DFT results

According to HSE06+D3(BJ), I4Br3F (space group #44) has a mean electron mass of 0.74 m_e. According to EV93, CdLiNaO2 (space group #12) has a mean electron mass of 0.37 m_e. At the PBEsol level, Na2BeSiSe4 (space group #82) shows a mean electron mass of 0.23 m_e. According to r2SCAN, Pb6SiO8 (space group F-43m) has a mean electron mass of 0.46 m_e. At the PBEsol level, Sr3CaMg2Se6 (space group C2) (remark: doubtful) shows a mean electron mass of 0.39 m_e. According to PBEsol, HgAgNaGeSSe3 (space group #1) has a mean electron mass of 0.10 m_e. According to r2SCAN, zirconium germanate (space group #12) (remark: doubtful) has a mean electron mass of 0.59 m_e. At the MS-B86bl level, Sr4SbPBr2 (space group #119) shows a mean electron mass of 0.43 m_e. At the rMS-RPBEl level, RbLiHgTe (space group F-43m) shows a mean electron mass of 0.35 m_e. According to r2SCAN, Ti2ZrZn3N6 (space group #157) has a mean electron mass of 3.19 m_e. At the LDA level, LuKFr2I6 (space group #225) (remark: doubtful) shows a mean electron mass of 0.76 m_e. According to r2SCAN, Mg2Ge2PAs3 (space group #5) has a mean electron mass of 0.13 m_e. At the MS0 level, ThSeF2 (space group #59) (remark: doubtful) shows a mean electron mass of 3.07 m_e. According to HSE06, LuFrTe2 (space group #194) has a mean electron mass of 0.42 m_e. At the PBEsol level, Li2CsTeCl (space group #107) shows a mean electron mass of 0.40 m_e. At the r²SCAN+D3(BJ) level, Al2SeSI2 (space group #2) (remark: doubtful) shows a mean electron mass of 0.51 m_e. According to WC, Mg2Ge2P3As (space group #5) (remark: doubtful) has a mean electron mass of 0.34 m_e. At the r2SCAN level, NaAg3Br3I (space group P4/mmm) shows a mean electron mass of 0.23 m_e. According to r²SCAN+D3(BJ), CuZn2AlS4 (space group I-42m) has a mean electron mass of 0.22 m_e. According to r2SCAN, CaGeF6 (space group Fm-3m) has a mean electron mass of 0.69 m_e. At the LDA level, Al2InScN4 (space group #82) shows a mean electron mass of 0.34 m_e. At the HISS level, ZnCaBaAs2 (space group #36) shows a mean electron mass of 0.30 m_e. At the r2SCAN level, SnCd6O8 (space group #225) shows a mean electron mass of 0.19 m_e. According to LDA, cubic perovskite cesium magnesium trichloride has a mean electron mass of 0.33 m_e. According to r2SCAN, Al4CdAs4Se (space group #160) has a mean electron mass of 0.34 m_e. According to PBEsol, Y2InSc2N5 (space group #12) has a mean electron mass of 0.35 m_e. According to WC, SnPb2CaTe4 (space group #10) (remark: doubtful) has a mean electron mass of 0.11 m_e. According to r2SCAN, PbGe2S2Se (space group #36) has a mean electron mass of 0.23 m_e. At the r2SCAN level, Mg2ZnCdPt2O8 (space group Imm2) shows a mean electron mass of 0.47 m_e. At the r²SCAN+D3(BJ) level, LuScS2BrCl (space group Pmm2) shows a mean electron mass of 1.56 m_e. At the LDA level, Rb2SiSe3 (space group P-1) shows a mean electron mass of 0.83 m_e. According to r2SCAN, AuLaOS (space group #129) has a mean electron mass of 0.29 m_e.